{"formula": "tetragonal Hg2SeTe", "sg": "P-4m2", "xc": "DFT-PBE", "mass density [g/cm3]": 7.503, "mean nearest-neighbour distance [angstrom]": 2.768, "lattice parameter along the a axis [angstrom]": 4.570, "c [angstrom]": 6.440, "⟨d⟩ from the Hg site to its 4 NNs [angstrom]": 2.796}
{"formula": "hexagonal WVS4 (tungsten vanadium sulfide)", "sg": "P-6m2", "xc": "PBE+D3(BJ)", "magnetic moment [μB per atom]": 0.12}